First-principles data

Q: What does spin Monte Carlo give for La2NiMnO6 in Fm-3m?
A: The ratio of the net moment to the sum of the absolute spin moments is 100 %.